Calculations on InGa2Ge3 (P3m1) with r2SCAN yield a density of 5.78 g/cm³, an energy above competing phases of 35 meV/atom, a cohesive energy of 3.25 eV/atom and a states at Fermi level of 0.21 per eV per atom.